{"formula": "AgCu2PS4", "sg": "I-42m", "xc": "r²SCAN + spin-orbit coupling", "a-axis Seebeck coefficient α_a (undoped, T = 900 K) [μV/K]": -372, "intrinsic Seebeck coefficient along the c axis at 900 K [μV/K]": -253}
{"formula": "CoNbO4", "sg": "#12", "xc": "r²SCAN+U", "average on-site harmonic force constant for cobalt [N/m]": 464, "average on-site harmonic force constant for niobium [N/m]": 594, "average on-site harmonic force constant for oxygen [N/m]": 275}
{"formula": "HfZr3O8", "sg": "#1", "xc": "r²SCAN", "remark": "signs depend on the cell's orientation", "piezoelectric strain coefficient d11 [pC/N]": -0.2, "piezoelectric strain coefficient d12 [pC/N]": -0.2, "piezoelectric strain coefficient d13 [pC/N]": 0.3, "piezoelectric strain coefficient d14 [pC/N]": 0.1, "piezoelectric strain coefficient d15 [pC/N]": -0.1, "piezoelectric strain coefficient d16 [pC/N]": -8.0}
{"formula": "Y2SnTe4", "sg": "C2/m", "case": "at 300 K", "xc": "r²SCAN+rVV10", "percentage ratio of third-order to harmonic forces under classical thermal sampling": 22, "four-phonon percentage of the total scattering rate of heat-carrying phonons": 8, "percent of lattice heat conduction due to interband phonon tunneling": 10}